At the GLLB-SC level, HfO2 in P42/nmc (-3.6% biaxial strain in the (100) plane) shows an effective mass of electrons of 0.91 m0. According to PBE+D3(BJ), ordered Sn0.25Ge0.5Si0.25O2 in No. 12 (+0.5% uniaxial strain along [001]) has an effective mass of electrons of 0.25 m0. At the TPSS level, Li2TaSbO6 in R3 shows an effective mass of electrons of 0.70 m0. At the PBE+U level, HfZnO3 in No. 155 (+1.5% uniaxial strain along [0001]) shows an effective mass of electrons of 0.37 m0. At the PW91 level, lithium hexafluorostannate (Li2SnF6) in No. 162 (-0.5% uniaxial strain along [11-20]) shows an effective mass of electrons of 0.83 m0. At the PBEsol level, Zn3As2O8 in C2/c shows an effective mass of electrons of 0.35 m0. At the PBEsol+D3 level, NaNO2 in Imm2 (+2% uniaxial strain along [010], other dimensions held) shows an effective mass of electrons of 2.99 m0. According to mBJ, KBe2BO3F2 in No. 155 (-0.8% uniaxial strain along [11-20]) has an effective mass of electrons of 0.69 m0. At the MS2 level, ScY2N3 in No. 164 (remark: doubtful: the gap is so narrow that the bands may be inverted) shows an effective mass of electrons of 0.19 m0. At the PBEsol level, Mg3B2O6 in Pnnm (-3% biaxial strain in the (010) plane) shows an effective mass of electrons of 0.45 m0. According to r²SCAN, MgSnTa2O8 in No. 38 (+0.5% biaxial strain in the (010) plane) has an effective mass of electrons of 1.10 m0. At the r²SCAN level, GeSi11 in No. 5 (remark: doubtful) shows an effective mass of electrons of 0.28 m0. At the LDA level, ordered Ge0.25Sn0.75S1.75Se0.25 in No. 156 (remark: doubtful: the gap is so narrow that the bands may be inverted) shows an effective mass of electrons of 0.37 m0. According to PBE, CsSrBr3 in P1 (at 2 GPa) has an effective mass of electrons of 0.36 m0. According to LDA, ordered Al2Ge0.5Si0.5S5 in No. 31 (+1.6% biaxial strain in the (001) plane) has an effective mass of electrons of 0.27 m0. At the PBE level, CaF2 in Fm-3m shows an effective mass of electrons of 0.55 m0.